Computed values

Ru substituting for Ni at the coincidence interface of NiAl(110) with Ta-terminated WC-type TaN(0001), one solute atom per 1.51 nm², matched at 13:20 surface cells, rotated by 16.1°, TaN strained by 1.5% and -0.6%
functional: GGA-PBEsol
remark: the same calculation in r2SCAN missed its lab check; an idealized interface, with no sites tried inside the TaN; the conductor would break within itself first
ΔW_sep per solute atom (Rice-Wang), solute on the TaN fracture surface, negative for embrittlement: 1.17 eV

anatase TiO2 [I41/amd, tetragonal], Y incorporated on the Ti sublattice neighboring N incorporated on the O sublattice, charge -1, spin 1/2, about C2v symmetry, nucleus: O with 3 Ti at 1.92 to 1.99 Å, 2.7 Å from the atom with the most spin, mean of 4 alike
functional: HSE
remark: this charge is never the stable one
¹⁷O hyperfine coupling (Axx + Ayy + Azz)/3: -12.6 MHz
anisotropic ¹⁷O hyperfine coupling constant b (A∥ = a + 2b): -6.44 MHz
¹⁷O nuclear quadrupole coupling e²Qq/h: -1.01 MHz
electric field gradient asymmetry parameter: 0.76
net unpaired spin inside the atomic Voronoi polyhedron: 0.039 electrons
PAW-sphere s spin population of the atom: 0.002 electrons

cristobalite-like GeSe2 [I-42d, tetragonal], Be incorporated on the Ge sublattice, Δμi = 0 for all elements, relative to the elemental phases
functional: HSE
remark: not checked against measurements
ΔHf (EF = E_VBM + Eg/2): 0.20 eV
favoured charge state with the Fermi energy at the middle of the band gap: -2 e
ΔEf(q = 0) with the Fermi energy at the VBM: 0.41 eV
ΔEf(q = -2) with the Fermi energy at the VBM: 2.64 eV

Ta_1 on Ni(100)
functional: RPBE
shortest interatomic distance to Ni at the top of the lowest hopping barrier: 2.19 Å
perpendicular height at the transition state for the most favourable hop, referenced to the clean surface's highest atom: 1.48 Å
q_Bader at the saddle point of the easiest hop: 0.82 e
abs(μ_spin) on the adatom (Hirshfeld, easiest-hop saddle): 0.38 μ_B

2H-WSe2, Re incorporated on the W sublattice neighboring P incorporated on the Se sublattice, 2H phase, experimental lattice parameters, 0 charge state, Cs symmetry
functional: GGA-PBEsol
d(P–Re) at the defect: 2.427 Å

Ti at the Cu(111)/Al-terminated wurtzite AlN(0001) coincidence interface, 1 solute per 0.72 nm², 13:9 surface unit cell match, twist angle 13.9°, AlN strain -2.2% and -2.2%
functional: GGA-PBEsol
remark: not checked against measurements; an idealized interface, with no sites tried inside the AlN
minimum segregation energy over all sites, relative to a substitutional site in bulk Cu (negative if bound): -0.26 eV

tetragonal Os2Al3 [I4/mmm, tetragonal], free-standing [110] nanowire (d = 0.77 nm), longitudinal transport at 300 K, one 15-atom Al9Os6 unit per period
functional: RPBE on rescaled r²SCAN geometries
remark: not checked against measurements
G_ball: 5.07 G₀
specific ballistic conductance Gb/A: 0.822 ×10¹⁵ S/m²
ballistic conductance per area normalized to the bulk value: 1.48
electrical conductivity normalized to the bulk value for the same constant relaxation time: 0.965
majority-spin fraction of the ballistic conductance: 49 %

near-interface Ga dangling bond (three N neighbours) with an extra Cl, SiO2 on polar-face Al0.25Ga0.75N, 0.6 Å from interface 1 on the Al0.25Ga0.75N side, metal-face Al0.25Ga0.75N(0001) in contact with SiO2
functional: HISS
remark: one site in one model; shallow levels aren't counted; a lower structure may be missing; the passivant doesn't stay bonded at the defect; the defect moves or rebonds away from this site
thermodynamically stable charge state for all Fermi levels in the Al0.25Ga0.75N gap: 0.00 e

bare In0.5Ga0.5As(110), etch step *AsH2 + *AsH → *As + AsH3(g) (AsH3 forming from AsH2 and a neighbouring AsH; once the site has reacted with 3 HCl), 1.46 nm² cell
functional: r²SCAN+rVV10
remark: not checked against measurements; other bonds change too; the alloy is an ordered stand-in; the initial surface may have a lower form; the product's form varies between like surfaces
reaction energy for infinitely separated products: 0.57 eV

B4 ZnO, Si incorporated on the Zn sublattice neighboring Li incorporated on the Zn sublattice, charge +1, Cs symmetry, local vibrational mode: the 5th highest of 8 found about its light atoms, in a phonon gap
functional: r²SCAN
remark: its lab check passed, but had no case like this; further local modes may be missing
harmonic vibrational frequency: 364 cm⁻¹
harmonic vibrational wavenumber after ⁷Li → ⁶Li substitution of the defect Li atom: 367 cm⁻¹

α-cristobalite SiO2(101) with 4.9 single silanols per nm², after adding 2.5 HCl per nm², one impact of a neutral 25 eV Ar atom, incident along the normal, on a line that passes 1.64 Å from O 0.3 Å below the top and 1.97 Å from H at the top, slab at 0 K, at the moment of the greatest force on the projectile
functional: r²SCAN molecular dynamics
remark: one trajectory, not a mean
F_net on the projectile: 26.4 eV/Å
distance r from the incident particle to the nearest Si atom: 1.71 Å
depth of the incident particle beneath the highest host atom (negative when above): 1.31 Å

SiH3CH3(ads) → SiH2CH3(ads) + H(ads) on Si-terminated CoSi2(111), iPr-amd-precovered at 1.3 nm⁻², 1.49 nm² cell, iPr-amd: N,N'-diisopropylacetamidinate
functional: harmonic transition-state theory on r²SCAN+rVV10//rev-vdW-DF2
remark: the same calculation in rev-vdW-DF2 missed its lab check on clean surfaces' barriers
log10(kf/s⁻¹) at 200 °C: 6.4
log10(kf/s⁻¹) at 300 °C: 7.2
log10(kf/s⁻¹) at 400 °C: 7.8
log10 kb (s⁻¹ per site, unit coverages) at 300 °C: -1.1
log10(reaction probability per collision from the gas) at 300 °C, site blocking by the layer ignored: -5.4

bare TiN (100) substrate, Cl atom (in BCl2; bonded to B, and to Ti of the surface; one of 2 alike) of the adsorbed product of the step BCl3 → BCl2* + Cl*, adsorbed at an areal density of 0.86/nm²
functional: r²SCAN ΔSCF on r²SCAN+rVV10 geometries
remark: its lab check passed, but had no case like this; the product may have lower forms
Cl 2p3/2 BE (vs. EF, one-point calibration to experiment): 199.73 eV

monoclinic ZrO2 [P21/c, monoclinic], Sc incorporated on the Zr sublattice neighboring Sc incorporated on the Zr sublattice, charge 0, atom: O with 1 O at 1.48 Å and 2 Sc at 2.10 to 2.26 Å, 2.1 Å from the defect
functional: r²SCAN ΔSCF
remark: such values missed their lab check
O 1s XPS chemical shift vs. the equivalent site in the defect-free crystal: 2.28 eV
O 1s core-level binding energy shift relative to the average over O sites in the perfect crystal: 2.05 eV
O 1s initial-state CLS vs. the equivalent site in defect-free bulk: 2.07 eV
screening contribution to the O 1s binding-energy shift with respect to the corresponding site in the pristine crystal: 0.21 eV

the reaction TiCl4* → TiCl3* + Cl* on Al-terminated Al3Ti(110) precovered with 5.7 C2H5 per nm², 1.4 nm² cell
functional: harmonic transition-state theory on RPBE//rev-vdW-DF2
remark: the program warned about an electronic state; the layer rearranges into a higher form than its reference, and a lower one may exist; only an estimate, as no saddle converged; may be too fast, as any rise to the separated fragments isn't counted
log10(reaction probability per collision from the gas) at 300 °C, site blocking by the layer ignored: -22.8

single interstitial Ir atom in a-LaAlO3, ensemble mean over amorphous models, lowest-energy site in each
functional: PBEsol on r²SCAN geometries
remark: not checked against measurements; a learned potential made the glass
(2+/3+) level relative to the valence band maximum: 1.15 eV
(1+/2+) level relative to the valence band maximum: 1.35 eV
(1−/1+) level relative to the valence band maximum: 2.14 eV

reaction HfH(NH2)(Cp)* → HfH(NH2)* + (Cp)* on Hf/N-terminated HfN(100)
functional: harmonic transition-state theory on rev-vdW-DF2
remark: this method missed its lab check on barriers; a much lower path may exist; DFT didn't follow the whole path
log10(kf/s⁻¹) at 200 °C: -3.1
log10(kf/s⁻¹) at 300 °C: -0.2
log10(kf/s⁻¹) at 400 °C: 1.7
log10 kb (s⁻¹ per site, unit coverages) at 300 °C: 6.7

amorphous phase of In-Ga-Zn-O with 2:3:1 cation stoichiometry, O atom (bonded to 1 In and 2 Ga at 1.85 to 2.27 Å), no defects, quench #3
functional: r²SCAN with semicore states
remark: such values missed their lab check; a learned potential made the glass
C_Q(¹⁷O): 5.49 MHz

β-Si3N4(0001) with OH and NH coverages of 6.0 and 6.0 nm⁻², etch step (*N)Si(OH)3 + H2O(g) → *NH + Si(OH)4(g) (H2O breaking the last Si-N back bond; once the site has reacted with 2 H2O), A_cell = 1.50 nm²
functional: r²SCAN+rVV10
remark: one edge is a state of the slab's back; the reference surface relaxed to a lower form; the surface is metastable, as it has a lower form
slab valence band maximum (VBM) including surface states, relative to vacuum, before reaction: -6.48 eV
slab LUMO energy vs. vacuum before the reaction step: -1.83 eV
top of the slab's occupied states relative to vacuum at the end of the step, with any evolved gas removed: -6.43 eV

borophosphosilicate glass with a 3:2:14 molar ratio of boron to phosphorus to silicon (model composition Si28B6P4O75), reaction B-O + CH3OH → B-OCH3 + H-O of one molecule with one B-O bond, min. found across such bonds
functional: r²SCAN+rVV10
remark: barely checked against measurements; the glass is a bond-switching model; probably about 0.2 eV too low, to judge by coupled cluster on molecules
transition-state energy relative to the gas-phase molecule and pristine glass: 0.30 eV

C substituting for Si at the metastable form of the coincidence interface of Si-terminated NiSi2(111) with N-terminated TiN(111), 1 solute per 0.88 nm², 7:12 surface unit cell match, twist angle 10.9°, TiN strain -2.8% and -2.8%
functional: r²SCAN
remark: not checked against measurements; an idealized interface, with no sites tried inside the TiN; the clean interface may be only metastable; the conductor would break within itself first; the fracture surfaces are metastable
free-surface segregation energy from its most stable form, off the lattice sites beside an empty Si site, in bulk NiSi2 (negative if bound) (solute on the TiN fracture surface): -3.43 eV

acac loss from adsorbed Zn(C2H5)(acac), giving Zn(C2H5)* + acac*, on Pt(111), acac: acetylacetonate
functional: harmonic transition-state theory on optB88-vdW//rev-vdW-DF2
remark: the same calculation in rev-vdW-DF2 missed its lab check on barriers; a bond is so stretched that an adsorbate may be little more than its pieces; a pose with a barely broken bond is lower
log10(kf/s⁻¹) at 200 °C: 8.6
log10(kf/s⁻¹) at 300 °C: 9.6
log10(kf/s⁻¹) at 400 °C: 10.4

amorphous As2Se3 network, one H2O molecule, most favorable site in one cell, center to nearest glass atom 3.11 Å before insertion, shortest contact after insertion 2.57 Å for H–Se
functional: rev-vdW-DF2 on r²SCAN+rVV10 geometries
remark: not checked against measurements; a learned potential made the glass
dissolution energy (referenced to the free gas, negative if favorable): -0.60 eV

rutile GeO2, clean (110) surface, ordered monolayer of the phosphonic acid C4H11O3P (R-PO(OH)2 → RPO3H* + H*, R = butyl, H* on a surface anion), molecular coverage 3.74 nm⁻², 2 per periodic cell
functional: rev-vdW-DF2
remark: this kind of calculation missed its lab check; sensitive to the slab's thickness; a proton has passed between the heads, so the equation gives their average form
film thickness from the topmost atom of the uncoated substrate to the topmost atom of the monolayer, ignoring hydrogen: 6.0 Å